a calculation of effective masses (r2SCAN on HSE06's structure, without spin-orbit coupling) predicts that Cs$_2$Zn$_3$Se$_4$ (Ibam) has an electron DOS mass of 0.23 mₑ, a valence-band DOS effective mass of 3.37 mₑ, a direction-averaged hole mass of 2.18 mₑ, a minimum energy separation to the next conduction band for states near the CBM of 0.62 eV, a lightest principal electron mass of 0.23 mₑ and a heaviest principal electron mass of 0.24 mₑ.

DFT-HSE06 predicts that PbGe$_5$O$_{12}$ (P2) has a calculated minimum vertical gap between the valence and conduction bands of 2.54 eV and a calculated band gap with SOC of 2.56 eV.

G0W0 with spin-orbit coupling gives HgCd$_2$BeTe$_4$ (Pmn2$_1$) a calculated band gap of 1.6 eV.

r2SCAN+U predicts that MnTiO$_3$ (R3c) has a calculated minimum vertical gap between the valence and conduction bands of 2.39 eV.